| Formula | System | Method | Remark | Total ionisation cross section σ<sub>ion</sub> for 70 eV electrons [Å²] | Total ionisation cross section σ<sub>ion</sub> for 100 eV electrons [Å²] | Total ionisation cross section σ<sub>ion</sub> for 200 eV electrons [Å²] | Total ionisation cross section σ<sub>ion</sub> for 500 eV electrons [Å²] | Total ionisation cross section σ<sub>ion</sub> for 1000 eV electrons [Å²] |
|---|---|---|---|---|---|---|---|---|
| gaseous Ga(EtCp)Me2 | name: (ethylcyclopentadienyl)dimethylgallium | binary-encounter-Bethe (BEB) theory on G0W0 levels//ωB97X-D3(BJ) | not checked against measurements | 28.0 | 27.1 | 21.4 | 12.7 | 7.79 |
| gaseous FeI3 | name: iron triiodide | binary-encounter-Bethe (BEB) theory on G0W0 levels//ωB97X-D3(BJ) | not checked against measurements | 19.2 | 17.8 | 13.4 | 7.67 | 4.62 |
| gaseous TeH(vinyl) | name: hydrido(vinyl)tellurium | binary-encounter-Bethe (BEB) theory on G0W0 levels//ωB97X-D3(BJ) | not checked against measurements | 11.2 | 10.4 | 7.75 | 4.33 | 2.58 |
| gaseous GeClI2 | name: chlorodiiodogermyl radical | binary-encounter-Bethe (BEB) theory on G0W0 levels//ωB97X-D3(BJ) | not checked against measurements | 17.7 | 16.2 | 11.7 | 6.42 | 3.78 |